First-principles data

[PBEsol] VSSe, 2D sheet, isotropic in-plane strain of +0.5%: workfunction = 5.22 eV
[PBEsol] ZrSnSe₄, 2D sheet, isotropic in-plane strain of -2.4%: workfunction = 5.66 eV
[revPBE] TaSnSe4, sheet: workfunction = 5.09 eV
[PBEsol] Hf₃S₂Se₂Te₂, 2D sheet, isotropic in-plane strain of +1%: workfunction = 4.91 eV
[r2SCAN] HfZrSn2Te8, sheet, -0.75% biaxial strain in its plane: workfunction = 5.17 eV
[PBEsol] MoReS₄, 2D sheet, at the lattice parameters of MoReSe₄: workfunction = 4.44 eV
[PBEsol] ordered NbSe₀.₅Te₁.₅, 2D sheet, uniaxially strained by +1.6% along a shortest lattice vector: workfunction = 5.15 eV
[r2SCAN] VSe₂, 2D sheet: workfunction = 5.15 eV
[LDA] Ga2Se2Te, sheet: workfunction = 5.48 eV
[r2SCAN] ReSSe, 2D sheet (remark: doubtful): workfunction = 3.73 eV
[rSCAN] C, 2D sheet, in-plane uniaxial ε = +1%, ⊥ shortest lattice translation, other dimensions kept constant: workfunction = 4.37 eV
[BLYP] MoTe₂, 2D sheet, isotropic in-plane strain of -1.5%: workfunction = 4.34 eV
[PBEsol] CrTe2, sheet (remark: not the ground state): workfunction = 5.08 eV
[HSE06] NiO, 2D sheet (remark: doubtful: this k-mesh is coarse for a metal): workfunction = 5.10 eV
[optB88-vdW] HfSnTe4, sheet (remark: doubtful): workfunction = 5.35 eV
[PBEsol] SnZrS₂Se₂, 2D sheet, at the lattice parameters of SnPtS₂Se₂: workfunction = 5.93 eV